First-principles data

BaRh2B2 (barium rhodium boride) [I4/mmm, no. 139] by MS2 → electronic DOS in a window of about ±0.2 eV centered on the Fermi energy 0.237 states/eV per atom
Hg2Be4SeTe5 [P3m1, no. 156] by WC → E_form -0.25 eV atom⁻¹
In2AlN2Sb [P3m1, no. 156] by LAK → calculated energy band gap 0.00 eV
intermetallic CoSnBi [R-3m, no. 166] by r2SCAN+D3(BJ) → D_calc 9.958 g/cc, average nearest-neighbor distance 2.643 Å, length of lattice vector a 4.251 Å, unit-cell parameter c 24.72 Å, ⟨d_NN⟩ (Co site, 7-fold coordination) 2.657 Å
FeCo2PdN [P4/mmm] by GGA-PBEsol → total magnetic moment per atom 1.19 μB per atom
intermetallic Hf4FeCu3 [P4/mmm, no. 123] by r²SCAN → mean atomic volume 16.5 Å³ per atom
VWS3Se [P3m1], at 4 GPa by MS-PBEl → calculated energy band gap 0.00 eV
CuV3O8 (copper vanadium oxide) [C2/m, no. 12], +1% biaxial strain parallel to (010) by SevenNet-l3i5 (machine-learned potential) → mean atomic volume 13.1 Å³ per atom
Ba3SnO4 (barium tin oxide) [Pmm2, no. 25] by r²SCAN → mean atomic volume 19.7 Å³ per atom
HgCd4Se5 [I-4] by r2SCAN-L → mean atomic volume 29.5 Å³ per atom
α-Ta5Si3 [I4/mcm] by r²SCAN → electronic DOS in a window of about ±0.4 eV centered on the Fermi energy 0.480 states/eV per atom, G_Hill 124.8 GPa, Hill Young's modulus E_H 315.8 GPa, elastic stiffness coefficient c11 436.0 GPa, elastic stiffness coefficient c12 146.7 GPa, elastic stiffness coefficient c13 123.2 GPa
HgSe (mercury selenide) [I-43m, no. 217] by HSE (remark: doubtful) → calculated minimum direct energy gap 0.415 eV; vs lab value: HgSe (F-43m): band gap = 0.0 eV (zero-gap material)
Cd2SbCl [R3m, no. 160] by r²SCAN → E_form -0.42 eV atom⁻¹
Ga4Al2P3As3 [Pm, no. 6], +2.4% uniaxial deformation along [100] by GGA-PBEsol → mean atomic volume 21.7 Å³ per atom
TiPt2SSe5 [Cm, no. 8], constrained to the HfPt2SSe5 lattice by HSE06+D3 → calculated energy band gap 0.96 eV
HfSn2TiS8 (hafnium tin titanium sulfide) [C2/m, no. 12], +3.6% biaxial strain parallel to (001) by GGA-PBEsol → strain energy E_s 14.59 meV/atom, average in-plane stress (tensile positive) 2.874 GPa
MoRu3Ni2 [Amm2], +2% uniaxial strain along [100] by rev-vdW-DF2 → mean atomic volume 13.2 Å³ per atom
Mo2SnS3Se3 [P3m1] by HSE → electronic DOS in a window of about ±0.2 eV centered on the Fermi energy 0.160 states/eV per atom
PdTe2Br6 [P-1, no. 2], under 8 GPa by r2SCANh → calculated energy band gap 1.46 eV
h-ZrRuP, +0.5% biaxial strain parallel to (11-20) by r²SCAN → strain energy E_s 0.845 meV/atom, average in-plane stress (tensile positive) 1.813 GPa
Ni4AgCu [Amm2] by r2SCAN+rVV10 → total magnetic moment per atom 0.40 μB per atom
YSc2Te3 (yttrium scandium telluride) [P-3m1, no. 164] by HSE12s → electronic DOS in a window of about ±0.2 eV centered on the Fermi energy 0.578 states/eV per atom
Pb3CdS2Se2 [R3m, no. 160], -2.25% biaxial strain parallel to (11-20) by r²SCAN (remark: doubtful) → electron effective mass m* 0.24 m₀
TaRhCu2 [Pmmn] by SevenNet-l3i5 (machine-learned potential) → lowest optical phonon frequency at Γ (imaginary shown as negative) 65.85 cm-1
Au4In3Sb (gold indium antimonide) [I4/mmm, no. 139] by r²SCAN → E_form -0.18 eV atom⁻¹
Cr2Cu5Ni [I4/mmm] by GGA-PBEsol → mean atomic volume 11.9 Å³ per atom
intermetallic MoPt2 [Immm, no. 71], +2% biaxial strain parallel to (010) by r²SCAN → calculated energy band gap 0.00 eV
stannite Cu2CdSnS4 [I-42m, no. 121], -0.5% uniaxial deformation along [100] by GGA-PBEsol → mean atomic volume 20.7 Å³ per atom
intermetallic FeCoGa [P3m1, no. 156], constrained to the FeCoAl lattice by LDA → total magnetic moment per atom 0.77 μB per atom
Nb4Pb4BiSb3 (niobium lead bismuth antimonide) [I4mm, no. 107] by PET-OMat-S (machine-learned potential) → lowest optical phonon frequency at Γ (imaginary shown as negative) 22.66 cm-1
Ge2Sb2Se5 [P-3m1, no. 164], P-3m1 ordering, 43% unlike pairs by MACE-MPA-0 (machine-learned potential) (remark: doubtful: it includes the strain energy of another functional's geometry) → E_form -0.22 eV atom⁻¹
Cu4In4Se7S [Imm2, no. 44], -1.2% uniaxial deformation along [010] by PET-OMAD-S (machine-learned potential) → mean atomic volume 23.6 Å³ per atom